First-principles data

[r2SCAN] YMg4Cu (Pmma): reflectance at a wavelength of 450 nm = 67 %, reflectance at a wavelength of 550 nm = 73 %, reflectance at a wavelength of 633 nm = 73 %, reflectance at a wavelength of 650 nm = 72 %
[r2SCAN] BaMgAl (Pnma): reflectance at a wavelength of 450 nm = 58 %, reflectance at a wavelength of 550 nm = 53 %, reflectance at a wavelength of 633 nm = 54 %, reflectance at a wavelength of 650 nm = 56 %
[r2SCAN] La₃Rh₂Cu₂Ge₂Si₂ (Immm): reflectance at a wavelength of 450 nm = 40 %, reflectance at a wavelength of 550 nm = 42 %, reflectance at a wavelength of 633 nm = 47 %, reflectance at a wavelength of 650 nm = 48 %
[r2SCAN] SrRuSi (P4/nmm): reflectance at a wavelength of 450 nm = 37 %, reflectance at a wavelength of 550 nm = 32 %, reflectance at a wavelength of 633 nm = 30 %, reflectance at a wavelength of 650 nm = 31 %
[r2SCAN] Fe₂CoNiN (P4/mmm): reflectance at a wavelength of 450 nm = 43 %, reflectance at a wavelength of 550 nm = 47 %, reflectance at a wavelength of 633 nm = 51 %, reflectance at a wavelength of 650 nm = 52 %
[r2SCAN] Mg3Pd12Ag (P4/mmm): reflectance at a wavelength of 450 nm = 62 %, reflectance at a wavelength of 550 nm = 59 %, reflectance at a wavelength of 633 nm = 63 %, reflectance at a wavelength of 650 nm = 64 %
[r2SCAN] Sc₂PdPt₂Zn (Ibam): reflectance at a wavelength of 450 nm = 52 %, reflectance at a wavelength of 550 nm = 59 %, reflectance at a wavelength of 633 nm = 60 %, reflectance at a wavelength of 650 nm = 59 %
[r2SCAN] V₂RuN (R3m): reflectance at a wavelength of 450 nm = 69 %, reflectance at a wavelength of 550 nm = 67 %, reflectance at a wavelength of 633 nm = 70 %, reflectance at a wavelength of 650 nm = 70 %